| Compound | Symmetry | Theory | Frequency ω of the strongest infrared-active mode [cm⁻¹] | Maximum IR mode intensity [km/mol] | sum of IR intensities [km/mol] | Maximum polar-mode LO frequency ω_LO [cm⁻¹] |
|---|---|---|---|---|---|---|
| CoMn3O8 | No. 166 | r2SCAN+U+rVV10 and HSE06 | 487 | 5615 | 11904 | 719 |
| Mg2MoO4(SeO3) | No. 4 | r²SCAN | 844 | 1005 | 6663 | 985 |
| CrTiSbO6 | No. 102 | r2SCAN+U and HSE06 | 444 | 2780 | 11239 | 812 |
| Ba2Se3S | No. 1 | r2SCAN+rVV10 and r2SCAN | 122 | 151 | 673 | 358 |
| NiSb2O6 | P42/mnm | r2SCAN+U and HSE06 | 658 | 1951 | 6295 | 792 |
| ZnMnWO6 | No. 102 | r2SCAN+U and HSE06 | 564 | 4537 | 14738 | 870 |
| ilmenite NaBiO3 | R-3 | r²SCAN | 428 | 1029 | 2543 | 581 |
| CaMn3(P2O7)2 | No. 14 | r2SCAN+U and HSE06 | 1000 | 1363 | 14993 | 1230 |
| chalcopyrite BeSnAs2 | No. 122 | r²SCAN | 483 | 343 | 885 | 526 |
| hexagonal perovskite Ba5Ta4O15 | - | r²SCAN | 183 | 7529 | 27615 | 867 |
| tolbachite (CuCl2) | No. 12 | r2SCAN+rVV10 and HSE06 | 282 | 166 | 259 | 327 |
| Cs2NaTlF6 | No. 225 | r²SCAN | 157 | 796 | 1656 | 432 |
| BaLa2Sc2O7 | No. 136 | r²SCAN | 319 | 2133 | 12674 | 695 |
| Ca2CuFeO3S | No. 129 | r2SCAN and PBEsol+U | 307 | 1645 | 6237 | 731 |
| NdTa7O19 | No. 188 | r²SCAN | 271 | 6275 | 46327 | 990 |
| pyrochlore La2Sn2O7 | - | r²SCAN | 343 | 4736 | 8960 | 649 |